DFT results

Compound, Symmetry, System, Method, Result
B6As5Sb, Cm, +1% biaxial strain in the (001) plane, DFT (r2SCAN), harmonic average of the effective mass of holes over crystal directions 0.222 m_0; elastic strain energy 2.691 meV atom⁻¹; ⟨σ_∥⟩ (tension positive) 3.000 GPa
RbHg2AlTe4, I222, -, DFT (r2SCAN), harmonic average of the effective mass of holes over crystal directions 0.965 m_0; G_VRH 8.20 GPa; Young's modulus E in the Hill approximation 20.67 GPa; Poisson's ratio (Voigt–Reuss–Hill average) 0.260; longitudinal acoustic velocity (polycrystalline average) 2.130 km/s
Al2 Ba1 Ge1 O6, R-3, -, SCAN, harmonic average of the effective mass of holes over crystal directions 1.904 m_0
Cl6 Cs1 I1, R-3, (0001) in-plane biaxial strain of -3%, DFT (PBEsol), harmonic average of the effective mass of holes over crystal directions 3.419 m_0; optical transition energy (median) 4.350 eV; elastic strain energy 6.301 meV atom⁻¹; ⟨σ_∥⟩ (tension positive) -0.821 GPa